DFT results

Within r²SCAN, Co_Ti at the unstable stacking fault along the 1/3[-12-10] slip path on (10-10) in hexagonal titanium (P63/mmc) (remark: this method probably overstates the magnetism) is found to have a distance between cobalt and its closest atom, for Co on the site nearest the fault plane of 2.46 Å and a nearest-neighbor distance of Co far from the fault of 2.604 Å.